Simulation summary

- Zr3Au2In in P4/mmm: GGA-PBEsol volume 19.7 Å³/atom
- CdPt2Sr2 in Immm, #71: HSE06 hybrid DFT (remark: doubtful: it includes the strain energy of another functional's geometry) energy of formation -0.80 eV/atom
- AlOZr6 in R-3, #148: MACE-MPA-0 (machine-learned potential) bulk modulus 100 GPa
- CdPb6Se7 in I4/mmm, #139, -0.5% biaxial strain in the (110) plane: HSE06 hybrid DFT lattice constant a 4.334 Å, lattice constant c 42.37 Å, density 7.965 g/cm³, mean distance to the nearest neighbour 2.917 Å, shortest distance from Cd to its first shell of neighbours 2.753 Å, longest distance from Cd to its first shell of neighbours 3.074 Å
- CInTa2 in R3m, #160, on the lattice of Hf2InC: r2SCAN+rVV10 calculated band gap 0.00 eV
- Hf2TiN3 in I4/mmm: GGA-PBEsol lattice constant a 3.127 Å, lattice constant c 13.30 Å, density 11.41 g/cm³, mean distance to the nearest neighbour 2.170 Å
- CNaOP in R-3, #148: DFT-LDA calculated band gap 2.70 eV
- Al3Ru2 in I4/mmm, #139: SevenNet-l3i5 (machine-learned potential) energy of formation -0.72 eV/atom
- CuRhScSi2 in I-4m2, #119: HSE06 hybrid DFT density of states within about 0.2 eV of the Fermi level 0.494 states/eV per atom
- CaCuRuGe2 in I-4m2: GGA-PBEsol volume 17.2 Å³/atom
- AlSeZr in P4/nmm, #129: SevenNet-0 (machine-learned potential) (remark: without LO-TO splitting) top optical phonon 368 cm-1
- CaLaS2F in P4/nmm: PET-MAD-S 1.6 (machine-learned potential) volume 22.8 Å³/atom